reaction Al(N(CH3)2)2(acac)* → Al(N(CH3)2)(acac)* + N(CH3)2* on Al/Cu-terminated θ-CuAl2(101), acac: acetylacetonate by rev-vdW-DF2 => Al-N distance in the transition state (breaking bond) 2.83 Å, magnitude of the transition state's imaginary frequency (rigid slab) 59 cm-1, net Bader charge on the adsorbate in the transition state -0.38 e, zero-point correction to the forward barrier -0.02 eV
tetragonal ZrSiO₄ (I4₁/amd), N(O) defect, spin magnetic moments of 0 and 1 μB in charge states +5 and +4, respectively, metastable in charge state +4 by HISS (remark: it has rearranged away from the named sites; the same atoms are lower as another defect; an unsure charge correction) => mass-weighted displacement ΔQ between the charge states (+5/+4) 9.65 amu^½ Å, largest displacement of an atom between the charge states (+5/+4) 1.32 Å
MoO₂Cl₂ adsorbed on hydroxylated monoclinic ZrO₂(001) with 7.5 × 10¹⁴ bridging OH per cm², intact molecule, surface coverage 0.93 nm^-2 by r2SCAN+rVV10 (remark: partly dissociated, with a bond stretched by over 18%; distant slab atoms move, so it may depend on the cell's size) => deformation energy of the surface 1.97 eV, deformation energy of the adsorbate 2.22 eV, interaction energy of the deformed adsorbate and surface -6.27 eV, nonlocal dispersion term of the adsorption energy -0.58 eV, zero-point energy change on adsorption 0.03 eV, highest harmonic wavenumber of the adsorbate 1016 cm-1
alpha-quartz SiO₂ (P3₂21), Zr(Si)–Ge(Si) pair, charge -1, spin 1/2, about C1 symmetry, nucleus: O with 1 Si at 1.59 Å and 1 Ge at 1.81 Å, 1.81 Å from the atom with the most spin by PBEsol on HSE06 geometries (remark: a lower, rearranged state exists) => isotropic ¹⁷O hyperfine coupling a -52.9 MHz, axial ¹⁷O hyperfine coupling b (A∥ = a + 2b) -7.26 MHz, quadrupole coupling eQVzz/h of ¹⁷O -5.14 MHz, net spin on the atom (in its Voronoi cell) 0.049 electrons
aqueous binding of C₄H₄O₆²⁻ to [Ge(H₂O)₄]²⁺ yielding [Ge(C₄H₄O₆)(H₂O)] + 3 H₂O, ligand, in any protonation state: L-tartrate by PBE0-D3(BJ)/SMD//B3LYP-D4 with no outer waters (remark: the same calculation in ωB97M-V/SMD missed its lab check; the method's mean absolute error on like measurements is 10.0 log units) => log10 of the binding constant at 25 °C 27.5
Si(100)-(2×1):H,OH (one of each per dimer, OH at the same end of every dimer in a row), band of the Si-O stretch of OH bonded to Si (mixed with the bend of OH bonded to Si; one mode per cell) at the reacting site after the step O-H* + HfCl4 → O-HfCl3* + HCl, supercell cross-section 1.2 nm² by r2SCAN+rVV10 (remark: not checked against measurements; the product may have lower forms) => infrared intensity (per cell, field normal to the surface) 38 km/mol
Hf₀.₅Zr₀.₅O₂ (polar orthorhombic, No. 29) doped with Ca and Ta on 6.25% and 12.5% of the cation sites respectively, relaxed lattice parameters and positions (zero stress), one Hf₁₃Zr₁₃Ta₄Ca₂O₆₄ SQS, no configurational averaging by r2SCAN+rVV10 => density 8.261 g/cm³, effective polar phonon frequency 300 cm-1
a-InGaO (In:Ga = 1:2), O atom (bonded to 2 In and 2 Ga at 1.86 to 2.19 Å), pristine, quenched model 7 by r2SCAN with semicore states (remark: such values missed their lab check; a learned potential made the glass) => quadrupole coupling C_Q of ¹⁷O -1.55 MHz
wurtzite AlN (P63mc), Ce on Al's site, neutral, 1 unpaired electron, 1e20 defects/cm³, 300 K, relaxation-time approximation by HSE06 (partly with r2SCAN force constants) + T-matrix and Boltzmann transport (remark: the same calculation in r2SCAN missed its lab check; leaves out scattering by the defect's spin or reorientation) => phonon frequency (below which 50% of the heat is carried) 6.7 THz, phonon mean free path (below which 50% of the heat is carried) 47 nm
gaseous CoCl2(NH3), name: amminedichlorocobalt by binary-encounter-Bethe (BEB) theory on G0W0 levels//ωB97X-D3(BJ) (remark: not checked against measurements) => total electron-impact ionization cross section at 10 eV 0.00110 Å², total electron-impact ionization cross section at 12 eV 0.501 Å², total electron-impact ionization cross section at 15 eV 2.21 Å², total electron-impact ionization cross section at 20 eV 4.90 Å², total electron-impact ionization cross section at 30 eV 8.80 Å², total electron-impact ionization cross section at 50 eV 12.2 Å²
aminated monoclinic HfO2(001), with 3.8 bridging NH2 and 3.8 bridging OH per nm², then modified (added HF: 0.9 per nm²), recoil ejection of Hf(NH3) from the surface, outward-normal kick to the whole Hf(NH₃) group, 5 Hf-O and 1 Hf-F bonds to the surface, Hf 2.72 Å below the highest atom, 1.06 nm² cell, 0 K by r2SCAN => mean Bader charge of the F bonded to it (before the kick) -0.77 e, mean Bader charge of the O bonded to it (before the kick) -1.32 e
C (Fd-3m), Al on C's site next to As on C's site, charge +2 by r2SCAN (remark: such values missed their lab check; one k-point can split like atoms by about 0.3 eV) => initial-state C 1s binding-energy shift from the perfect crystal (one atom 1.8 Å from the defect's centre, the lower in value of 2 sorts there) 0.86 eV, initial-state C 1s binding-energy shift from the perfect crystal (mean over 2 atoms 1.8 Å from the defect's centre, the higher in value of 2 sorts there) 0.93 eV, initial-state C 1s binding-energy shift from the perfect crystal (mean over 3 atoms 2.5 Å from the defect's centre) 1.19 eV, initial-state C 1s binding-energy shift from the perfect crystal (mean over 3 atoms 2.7 Å from the defect's centre) 2.79 eV, initial-state C 1s binding-energy shift from the perfect crystal (mean over 2 atoms 3.0 Å from the defect's centre) 1.34 eV, initial-state C 1s binding-energy shift from the perfect crystal (mean over 3 atoms 3.1 Å from the defect's centre) 2.46 eV